Calculated properties

We ran DD-PBE0 on HSE06 geometries on F on O's site next to N on O's site in rutile SnO2 (space group P42/mnm) (charge +1, spin 1/2, about C2v symmetry, nucleus: N with 3 Sn at 2.09 to 2.15 Å, part of the defect and with the most spin) and found that its a_iso(¹⁴N) is 32.1 MHz, its ¹⁴N dipolar HFCC A_dip (A∥ = A_iso + 2A_dip) is 41.8 MHz, its quadrupolar coupling constant C_Q for nitrogen-14 is 4.02 MHz and its integrated spin magnetization in the atom's Voronoi volume is 0.937 electrons.
We ran DFT (r2SCAN) on ordered Nb-for-Ru substitution (1 per 16 Ru sites) in ruthenium (space group P63/mmc) (Ru15Nb (P-6m2), uncharged cell, stretched in the [0001] direction with all other strains free to relax) and found that its volume strain ε_V in tension at ε = 1% is 0.5 %, its volume strain ε_V in tension at ε = 2.5% is 1.4 %, its volume strain ε_V in tension at ε = 5% is 2.9 %, its volume strain ε_V in tension at ε = 7.5% is 4.4 %, its volume strain ε_V in tension at ε = 8.8% is 5.2 % and its volume strain ε_V in tension at ε = 10% is 6.0 %.
When the reaction 1/2 I2(g) → I(surface) on initially unpassivated rhodium (100) surface with iodine adsorbed to an areal density of 13.9 atoms/nm² (1.15 nm² surface cell) is calculated with r2SCAN+rVV10 (remark: this method missed its lab check; a rebuilt layer, which a real surface needn't reach; its electronic state is in doubt; r2SCAN+rVV10's magnetism here may be an artefact), the mean energy change of the reaction on going from zero to this coverage is -1.45 eV and the mean energy change of the reaction on going from 10.5 nm⁻² to this coverage is -0.38 eV.
When the vacancy–Se complex (V_C–Se_C) in cubic diamond (carbon) (minimum-energy geometry along the jump path) is calculated with hybrid DFT (HSE06) (remark: depends on the cell's size; a rival form or path lies close; the same calculation in r2SCAN missed its lab check), the V_rel (q = 0) is 4.8 Å3.
When OH⁻-mediated Si–Ge bond breaking with N(CH3)4⁺ participation in the SiGe model compound SiH(GeH3)2-GeH3 in water (reactants plus 3 explicit H2O, preformed etchant complex conc. 1 M, associative mechanism) is calculated with LC-ωPBE-D3(BJ)/SMD//B3LYP-D4 (remark: this method missed its lab check; the change with temperature is unreliable; ωB97M-V's barriers for Ge and SiGe are far above those from measured etch rates), the log10 of the Eyring rate constant per bond (s⁻¹) at 80 °C and 1 M preassociated etchant is 3.3.
We ran LAK on r2SCAN geometries on an O atom (bonded to 2 Ga and 2 Zn; 3.79 Å from the defect) at interstitial H (charge +1; as a hydroxyl; nearest metals Ga at 2.2 Å, Zn at 2.4 Å, Zn at 2.6 Å, Ga at 2.9 Å and In at 2.9 Å) in amorphous In-Ga-Zn-O (In:Ga:Zn = 2:1:3) (remark: such values missed their lab check; a learned potential made the glass) and found that its ¹⁷O quadrupolar coupling constant C_Q is -1.63 MHz.
We ran RPBE//r2SCAN+rVV10 on the reaction O-H* + ZnEt2 → O-ZnEt* + C2H6 (first ligand exchange) on amorphous Al2O3 with 7.2 OH per nm² (1.11 nm² cell) (remark: r2SCAN+rVV10 missed its lab check on barriers; one patch of a glass that a learned potential made) and found that its ΔE‡ (from the adsorbed state) is 0.27 eV, its transition-state energy relative to the separated reactants is 0.72 eV, its reverse barrier from the adsorbed products is 1.66 eV and its energetic span δE, max(E_j − E_i) with state j after state i, desorption included is 0.72 eV.
We ran r2SCAN+rVV10//rev-vdW-DF2 on SiHCl3* → SiHCl2* + Cl* on Co/Si-terminated CoSi(100) with 3.4 preadsorbed CO per nm² (surface cell area 1.17 nm²) (remark: the same calculation in rev-vdW-DF2 missed its lab check on clean surfaces' barriers; an adsorbed state may be short-lived; only an estimate, as no saddle converged; the slab's lower magnetic state isn't used) and found that its forward barrier E_a,fwd, referenced to the adsorbed reactant is 0.34 eV.
When a Zn atom (bonded to 4 O; 3.56 Å from the defect) at an O vacancy holding one H (charge +1; as H on metal; the missing O was bonded to 4 In; nearest metals In at 2.0 Å, In at 2.4 Å, In at 2.4 Å, In at 2.9 Å and In at 3.4 Å) in non-crystalline In-Zn oxide of metal composition In:Zn = 5:1 is calculated with HSE06 on r2SCAN geometries (remark: such values missed their lab check; a learned potential made the glass), the ⁶⁷Zn C_Q is 12.0 MHz.
When a substitutional Bi impurity at the Mg site (Bi_Mg) in rock salt magnesium oxide (1×10²⁰ cm⁻³ of defects in the +3 charge state, neglecting phonon-carrier scattering) is calculated with PBEsol (partly with r2SCAN force constants) + T-matrix and Boltzmann transport (remark: the same calculation in r2SCAN missed its lab check on dopants that give free carriers; the defect's scattering is probably a little low), the avg. phonon-defect relaxation rate 1/τ_def (f = 2 THz) is 9.7 ns⁻¹, the avg. phonon-defect relaxation rate 1/τ_def (f = 3 THz) is 160 ns⁻¹, the avg. phonon-defect relaxation rate 1/τ_def (f = 4 THz) is 430 ns⁻¹, the avg. phonon-defect relaxation rate 1/τ_def (f = 6 THz) is 110 ns⁻¹, the avg. phonon-defect relaxation rate 1/τ_def (f = 8 THz) is 150 ns⁻¹ and the avg. phonon-defect relaxation rate 1/τ_def (f = 12 THz) is 260 ns⁻¹.
When CH2CCHCCH* → CH2CCHCC* + H* on η2-CuAl(001) (Al/Cu-terminated, axis convention b < c < a) is calculated with harmonic transition-state theory on RPBE//rev-vdW-DF2, the log10 of the forward rate coefficient in s⁻¹ at 200 °C is 3.5, the log10 of the forward rate coefficient in s⁻¹ at 300 °C is 5.3, the log10 of the forward rate coefficient in s⁻¹ at 400 °C is 6.5, the common logarithm of the rate constant of the back reaction in s⁻¹ per site, at 300 °C and unit coverages is 5.1 and the log10 of the fraction of gas-phase collisions with the surface that lead to reaction at 300 °C is 0.0.
When a C atom (bonded to H, N and 2 C; one of 2 alike) of intact adsorbed SiH3(NiPr2) on bare W(110) (coverage 0.88 per nm²) is calculated with RPBE ΔSCF on r2SCAN+rVV10 geometries (remark: its lab check passed, but had no case like this; partly dissociated, with a bond stretched by over 18%; at best metastable, as a reacted form is lower; the hole is probably overscreened in this small cell; a charge-transfer final state, so the main line may lie higher), the C 1s core-level binding energy relative to E_F (calibrated against one experimental peak) is 285.79 eV.
We ran LAK on r2SCAN geometries on an O atom (bonded to 4 Zn; 3.51 Å from the defect) at an O vacancy holding one H (charge -1; as H on metal; the missing O was bonded to 1 In and 2 Zn; nearest metals Zn at 1.6 Å, Zn at 1.8 Å, In at 1.8 Å, In at 2.8 Å and Zn at 2.8 Å) in amorphous In-Ga-Zn-O (In:Ga:Zn = 1:1:4) (remark: such values missed their lab check; a learned potential made the glass; metals trap two of the electrons, and in HSE06 such forms are almost never as stable as charge +1) and found that its ¹⁷O quadrupolar coupling constant C_Q is 0.88 MHz.
We ran LDA + Landauer transport on Mn substituting for Al at the Σ5 (310)[001] symmetric tilt grain boundary in θ-CuAl2 (solute coverage 2.2 atoms/nm²) (remark: the same calculation in r2SCAN missed its lab check on pure metals' clean boundaries; may include another fault beside the boundary; what a magnetic solute adds depends strongly on the functional; may not be converged) and found that its solute-induced increase in specific grain boundary resistance is 0.22 fΩ m², its resistance-area product is 0.651 fΩ m², its average electron reflection coefficient is 38.7 % and its Landauer conductance per unit cross-sectional area is 0.5940 ×10¹⁵ S/m².
When the transition state for the gas-phase protolysis reaction RhCl3F3 + HCl → RhCl4F2 + HF (quartet surface) is calculated with ωB97X-D3(BJ), the imaginary frequency ν‡ (absolute value) is 123 cm^-1, the Cl-Cl bond length, additional bond between the reaction partners is 2.53 angstrom, the Mayer BO of the additional intermolecular Cl-Cl bond between the reactants is 0.43, the Hirshfeld charge of the first reactant fragment is -0.07 e and the net spin population (α − β) on the first reactant moiety is 2.38.
We ran harmonic transition-state theory on optB88-vdW//rev-vdW-DF2 on the reaction Ru(dmbd)(CO)3* → Ru(dmbd)(CO)2* + CO* on Al-terminated RuAl(100) precovered with 6.2 CH3 per nm² (1.61 nm² cell, dmbd: 2,3-dimethylbutadiene) (remark: the same calculation in rev-vdW-DF2 missed its lab check on clean surfaces' barriers; the barrier may be too high, as the path starts above the reactants' lowest state; a lower path may have been missed; DFT didn't follow the whole path; may be too fast, as any rise to the separated fragments isn't counted) and found that its log10 of the forward rate coefficient in s⁻¹ at 200 °C is -2.6, its log10 of the forward rate coefficient in s⁻¹ at 300 °C is -0.2, its log10 of the forward rate coefficient in s⁻¹ at 400 °C is 1.5 and its log10(reaction probability per collision from the gas) at 300 °C, site blocking by the layer ignored is -11.3.
We ran HSE06 on r2SCAN+rVV10 geometries on t-ZrO2:Al (P42/nmc) with 12.5% Al on the cation sublattice and 3.12% charge-compensating V_O on the O sublattice (ε_xx = ε_yy = 0% referred to the polar phase's (001) plane, this phase's own lowest-energy orientation, one SQS realization, Zr28Al4O62) (remark: the same calculation in r2SCAN+rVV10 missed its lab check; the tetragonal cell is distorted, and is tetragonal only on average) and found that its energy difference ΔE w.r.t. the monoclinic (m) film is 11.4 meV per formula unit.
We ran DFT (PBEsol) on the N–C complex (N_Ge–C_Ge) in diamond-cubic germanium (at the measured lattice, charge -3, C1 symmetry, local vibrational mode: the 3rd highest of 5, mainly a stretch of Ge-N) and found that its harmonic frequency calculated in the 64-atom host supercell with one k-point is 497 cm^-1.
When the band of the bend of CH bonded to two C and Ru (the 4th highest in wavenumber of 4 such; 5 modes per cell) at the reacting site after the step N-H* + RuCp2 → N-Ru(C5H5)* + CpH on β-Si3N4(0001) with 6.0 NH2 and 6.0 NH per nm² (1.5 nm² cell) is calculated with DFT (PBEsol) (remark: not checked against measurements; the product may have lower forms; rough, from few k-points), the in-plane IR intensity per cell (x + y) is 110 km/mol.
We ran rev-vdW-DF2//r2SCAN+rVV10 on the ligand transfer O* + SiF4 → O-SiF3* + F*, which hands F to a top Si atom (originally bonded to 4 O) on amorphous SiO2 (1.4 free OH per nm²) (1.45 nm² surface cell) (remark: not checked against measurements; one patch of a glass that a learned potential made; the site is in a strained three-membered ring; the surface is metastable, as it has a lower form) and found that its barrier height measured from the adsorbed state is 0.95 eV, its transition-state energy relative to the separated reactants is 0.62 eV, its reverse activation energy is 2.19 eV and its highest overall barrier between any state and a later state on the energy profile is 0.95 eV.
We ran DFT-LDA on antipolar o-Hf0.5Zr0.5O2 (Pbca) with 3.12% Be cation substitution compensated by 1.56% vacancies on the O sublattice (ε_xx = ε_yy = 0% referred to the polar phase's (111) plane, this phase's own lowest-energy orientation, one SQS realization, Zr16Hf15BeO63) (remark: not checked against measurements) and found that its smallest pseudocubic lattice constant is 4.979 angstrom, its pseudocubic lattice parameter b_pc, with a_pc ≤ b_pc ≤ c_pc is 5.031 angstrom and its long-axis lattice parameter of the pseudocubic cell is 5.200 angstrom.
We ran DFT (r2SCAN) on an O atom (bonded to 1 In, 1 Ga and 2 Zn at 1.85 to 2.24 Å) in amorphous In-Ga-Zn-O (In:Ga:Zn = 3:1:1) (melt-quench model no. 5, without defects) (remark: such values missed their lab check; a learned potential made the glass) and found that its ¹⁷O quadrupolar coupling constant C_Q is -2.57 MHz and its EFG asymmetry parameter η is 0.48.
We ran r2SCAN+rVV10 on MoO2Cl2 adsorption on Si(100)-2×1 with a single Br on each atom of every dimer (molecular adsorption, coverage 0.85 nm⁻²) (remark: not checked against measurements; at best metastable, as a reacted form is lower in r2SCAN+rVV10) and found that its adsorption energy, negative when adsorption is favourable is -0.34 eV.
When a metal with a share of the trapped electrons at an O vacancy holding one H (charge -1; with two electrons trapped on metals) in melt-quenched amorphous InGaZnO4 (quench rate 270 K/ps) is calculated with HSE06 on r2SCAN geometries (remark: such values missed their lab check, which had only other elements; a learned potential made the glass; most sites may ionize in a larger cell; some sites aren't minima in HSE06; most sites include a lasting rearrangement of the glass; most sites are probably less stable than at charge +1), the mean absolute nuclear quadrupole coupling constant C_Q of indium-115 across 28 sites where that atom is indium is 328 MHz, the smallest ¹¹⁵In NMR quadrupolar coupling magnitude C_Q among 28 sites where the atom in question is indium is 106 MHz, the ¹¹⁵In C_Q magnitude (max. of 28 In sites) is 585 MHz, the standard deviation (1σ) of the magnitude of the ¹¹⁵In quadrupolar coupling constant C_Q over 28 In sites is 114 MHz, the unsigned ¹¹⁵In QCC (C_Q), avg. of the 10 sites with In–O CN of 3 is 358 MHz and the unsigned ¹¹⁵In QCC (C_Q), avg. of the 9 sites with In–O CN of 4 is 280 MHz.